Computed values

When the densely packed, square-faceted A step on the (111) facet of cobalt [Fm-3m] (no reconstruction, monolayer-high, from the (112) vicinal surface with 5.7 Å wide terraces) is calculated with DFT (PBEsol), the reduction in step energy per period due to relaxation is 28 meV, the number of extra broken bonds per step period relative to the terraces (2.94 Å cutoff) is 2, the translational period parallel to the ledge is 2.45 Å and the step height is 2.00 Å.